DFT results

1. hydrogen-passivated Si0.5Ge0.5(100)-2×1 surface with a single H bonded to every dimer atom, etch step (*Si)2Ge(OH)2 + H2O(g) + H2O(g) → (*Si)Ge(OH)3 + *SiH + H2O(g) (H2O breaking the Ge-Si back bond, with a second H2O as the proton's relay; once the site has reacted with 1 H2O), cleavage of the 2.40 Å bond of the Ge initially coordinated by O at 1.79 and 1.81 Å and Si at 2.40 and 2.41 Å, cell area 1.22 nm²: HSE06-D3(BJ)//r2SCAN+rVV10 with a ωB97M-V cluster correction (remark: not checked against measurements; one random arrangement of the alloy) pre-reaction coadsorption energy of the two molecules (negative values indicate binding) -1.01 eV, ΔE_rxn with reactants and products at infinite separation -0.01 eV, final-state energy relative to the separated reactants (products still adsorbed) -0.43 eV, desorption energy E_des of the volatile product 0.43 eV